Calculated properties

S on the Ge site in zinc-blende SiGe (1 in 27) was studied in DFT (LDA) (remark: doubtful: it includes the strain energy of another functional's geometry), where its substitution energy equals 0.8 eV.
N on the O site (site 2 of 3) in Sr$_{2}$Cu$_{3}$O$_{5}$ in Cmmm, orthorhombic (1 in 20) was studied in HISS, where its density of states within about 0.4 eV of the Fermi level equals 0.125 states/eV per atom.
Within DFT-HSE06, the (001) face of TiPd$_{2}$ in I4/mmm, tetragonal (17.2 Å film) (remark: doubtful: it includes the strain energy of another functional's geometry) is found to have a surface energy of 1.7 J/m².
Within DFT-HSE06, the (001) face of SrCrO$_{4}$ in I4$_{1}$/a, tetragonal (6.1 Å film) is found to have a surface energy of 0.3 J/m².
Within DFT-PBEsol, Bi on the Sb site in Mn$_{2}$AsSb in P$\bar{6}$m2, hexagonal (11.1% Bi) is found to have a lattice constant a of 3.736 Å, a lattice constant c of 5.610 Å, a mean distance from the doped site to its 6 nearest neighbours of 2.721 Å and a change in volume per atom of 0.823 %.
Within DFT-HSE06, Co on the Pt site (14-fold site) in CaSc$_{2}$Pt$_{3}$ in P4/mmm, tetragonal (1 in 12) is found to have a substitution energy of 2.7 eV.
Within N12, the (110) surface of InGaNAs in Pmc21 (6.6 Å film) is found to have an electron affinity of 3.9 eV.
Within PBEsol+DMFT, Cr on the Mn site in H$_{4}$MnPO$_{5}$F in P$\bar{1}$, triclinic (1 in 4) is found to have a largest lasting moment of a d shell in the paramagnet of 4.877 μB and a largest instantaneous moment of a d shell of 4.889 μB.
AgCu$_{3}$Al$_{3}$ in R3m, rhombohedral was studied in PET-MAD-S 1.6 (machine-learned potential), where its elastic constant C44 equals 45.05 GPa, its Poisson's ratio (Hill average) equals 0.308, its longitudinal speed of sound in a polycrystal equals 5.114 km/s, its transverse speed of sound in a polycrystal equals 2.694 km/s and its elastic Debye temperature equals 370.1 K.
Within vdW-DF-cx, Lu on the Sn site in cubic BaSnO$_{3}$ in Pm$\bar{3}$m, cubic (1 in 8) (remark: doubtful: it includes the strain energy of another functional's geometry) is found to have a substitution energy of -4.0 eV.
The (010) face of ZrTiN in C2/m, monoclinic (9.5 Å film) was studied in r²SCAN+rVV10, where its density of states within about 0.2 eV of the Fermi level equals 0.821 states/eV per atom.
V$_{4}$GaGe in P4/mmm, tetragonal was studied in PET-OMat-S (machine-learned potential), where its elastic constant C44 equals 89.78 GPa, its Poisson's ratio (Hill average) equals 0.294, its longitudinal speed of sound in a polycrystal equals 6.251 km/s, its transverse speed of sound in a polycrystal equals 3.376 km/s and its elastic Debye temperature equals 466.6 K.